1. pristine RuAl(110), surface Ru atom (bonded to 6 Al and 4 Ru, and to C of the adsorbate; 0.1 Å above the adsorbate-free surface's top heavy atom; one of 2 alike) beside reacted Cr(CO)6 (split into C5CrO5 (on Al and Ru) and CO (on Al and Ru)), adsorbed at an areal density of 1.00/nm²: r2SCAN+rVV10 (remark: other products may be lower) shortest bond length Ru-Al 2.55 Å, longest bond length Ru-Al 2.67 Å, shortest bond length Ru-Ru 2.90 Å, longest bond length Ru-Ru 3.07 Å, bond length Ru-C (to the adsorbate) 2.13 Å
2. underdense amorphous InGaZnO$_{4}$ of density 5.24 g/cm³, 12 O atoms (those within 4 Å of the defect) at an O vacancy (charge 0; the missing O was bonded to 2 In and 2 Zn; nearest metals In at 1.7 Å, Zn at 1.9 Å, In at 2.1 Å, Zn at 2.1 Å and Ga at 3.4 Å): DFT-r2SCAN (remark: not checked against measurements; a learned potential made the glass) mean initial-state O 1s binding-energy shift (relative to the same atoms without the defect) 0.00 eV
3. wurtzite-phase Al$_{0.67}$Sc$_{0.33}$N(0001) layer between two rhodium (110) contacts held at the same potential, abrupt-interface single-domain slab with 8 cation planes, minority cations forming ordered zigzag chains, film lattice imposed in plane on fcc Rh, polarization directed toward higher plane numbers: r2SCAN+rVV10 (remark: not checked against measurements; the electrode is strained by up to 5.0%) density of states at the Fermi level in cation plane 1 0.039 per eV per cation, density of states at the Fermi level in cation plane 2 0.0054 per eV per cation, density of states at the Fermi level in cation plane 3 0.00051 per eV per cation, density of states at the Fermi level in cation plane 4 0.00013 per eV per cation, density of states at the Fermi level in cation plane 5 0.00016 per eV per cation, density of states at the Fermi level in cation plane 6 0.0010 per eV per cation
4. SiH$_{3}$Cl adsorbed on a bare CoSi$_{2}$(111) slab with a Si-Co-Si surface trilayer, undissociated, 0.91 molecules/nm²: rev-vdW-DF2 (remark: not checked against measurements; at best metastable, as a reacted form is lower in r2SCAN+rVV10) adsorption energy (negative if bound) -0.28 eV
5. amorphous indium gallium oxide (In:Ga = 3:1 in atomic ratio) with interstitial hydrogen, charge -1 (hydroxyl), O–In bond lengths 2.17, 2.32 and 2.37 Å, H to next O 2.04 Å: DFT-r2SCAN (remark: a learned potential made the glass; this method's wavenumbers just missed their lab check) harmonic O-H stretch wavenumber 3524 cm-1, O-H bond length 0.978 Å, Bader charge of H 0.60 e
6. BH$_{2}$N(C(CH$_{3}$)(NCH$_{3}$))(CH$_{3}$) adsorbed on the Ni(111) surface: optB88-vdW//rev-vdW-DF2 (remark: the same calculation in rev-vdW-DF2 missed its lab check) adsorption energy (negative if bound) -2.31 eV, formation energy (against BH3(g), NH3(g), CH4(g) and H2(g)) 0.78 eV
7. HfCp2Me2 adsorbed on Ru(0001), with a quarter layer of O in hcp hollows (2×2), undissociated, 0.99 molecules/nm²: vdW-DF2 (remark: not checked against measurements; at best metastable, as a reacted form is lower in r2SCAN+rVV10) adsorption energy (negative if bound) -0.93 eV
8. gaseous Fe(dmp)2, dmp: 3-dimethylaminopropyl: PBE0-D3(BJ) (remark: a ground state's spin is unsure) dipole moment 3.09 D, HOMO energy -4.84 eV, theoretical HOMO-LUMO gap 4.52 eV, zero-point energy 876.4 kJ/mol, standard entropy at 298 K 545 J/(mol K), harmonic wavenumber of the strongest infrared band 2989 cm-1
9. beta-Ga$_{2}$O$_{3}$ (C2/m) containing 1.6×10²¹ tungsten atoms per cubic centimeter in place of 4.17% of its gallium atoms, periodically repeated neutral dopants, site with 6 O neighbors and point symmetry m, r2SCAN lattice constants of the pristine host, no SOC: HSE06 on r2SCAN geometries (remark: not checked against measurements) theoretical mean energy of the second-lowest majority-spin impurity band in the gap (above the valence band edge) 3.86 eV, theoretical bottom of the second-lowest majority-spin impurity band in the gap (above the valence band edge) 3.78 eV, theoretical top of the second-lowest majority-spin impurity band in the gap (above the valence band edge) 3.89 eV, filling of the second-lowest majority-spin impurity band in the gap 100 %, share on W of the second-lowest majority-spin impurity band in the gap 79 %, share on W's neighbors of the second-lowest majority-spin impurity band in the gap 14 %
10. Br adsorbed on clean Cu(111), coverage 13.7 nm⁻², 0.66 nm^2 surface supercell: r2SCAN+rVV10 (remark: a rebuilt layer, which a real surface needn't reach) mean Bader charge (added Br bonded to 2 Cu) -0.45 e, mean Br-Cu bond length (added Br bonded to 2 Cu) 2.346 Å
11. gas-phase reaction Al(CH3CH(CH3)O)(CH3)2 + Si(NH2)4 → Al(NHSi(NH2)3)(CH3)2 + CH3CH(CH3)OH, second reactant: a molecular model of an amino group; surface modeled: silicon nitride: transition-state theory with Eckart tunneling on PBE0-D3(BJ)//ωB97X-D3(BJ) (remark: not checked against measurements; overstated, as the saddle lies below the reactants) log10 of the rate constant in cm³ molecule⁻¹ s⁻¹ (100 °C, high-pressure limit) -10.9, log10 of the rate constant in cm³ molecule⁻¹ s⁻¹ (200 °C, high-pressure limit) -12.0, log10 of the rate constant in cm³ molecule⁻¹ s⁻¹ (300 °C, high-pressure limit) -12.7, log10 of the rate constant in cm³ molecule⁻¹ s⁻¹ (400 °C, high-pressure limit) -13.2
12. gas-phase ion-pair dissociation e⁻ + SiH$_{2}$ClBr → SiH$_{2}$Br⁺ + Cl⁻ + e⁻: CCSD(T)//ωB97X-D3(BJ) (remark: not checked against measurements) thermochemical threshold energy at 0 K 8.89 eV
13. the third transition state in the aqueous cleavage of the Hf-O bond of Hf(OH)3-OTi(OH)3 (a cluster model of doped or mixed HfO2) by HF2⁻, 3 further explicit waters, etchant at 1 mol/L, a path on which the metal first binds the new group; at this point: 3 H transfers: ωB97M-V/SMD//B3LYP-D4 Hf-O Wiberg bond order (bond to the leaving group) 0.61, intrinsic atomic orbital charge on the central Hf 1.73 e, intrinsic atomic orbital charge on the leaving O -0.86 e
14. pristine Mo(110), reaction SiMe3(OMe) → SiMe3* + OMe* (SiMe3(OMe) = methoxytrimethylsilane), simulation cell cross-section 1.12 nm²: rev-vdW-DF2//r2SCAN+rVV10 (remark: not checked against measurements) reaction energy (from the separated reactants to the adsorbed products, with the surface annealed) -1.93 eV
15. wet-etch step in which liquid water breaks the Si(OH)F-Si bond on a Si(100)-like edge of the H-capped Si10 cage, direct mechanism in pure water, no adduct, 3 extra explicit H2O: PBE0-D3(BJ)/SMD//B3LYP-D4 (remark: this method missed its lab check) Gibbs energy barrier at 25 °C (largest rise from the reactants or any minimum reached first) 72.9 kJ/mol, log10 of the Eyring rate per bond in s⁻¹ (25 °C, in pure water) 0.0
16. ion-pair process e⁻ + Ga(CF$_{3}$)$_{3}$ → [Ga(CF$_{3}$)$_{2}$]⁻ + [CF$_{3}$]⁺ + e⁻ (gas phase): B2GP-PLYP-D3(BJ)//ωB97X-D3(BJ) (remark: not checked against measurements) thermochemical threshold energy at 0 K 9.18 eV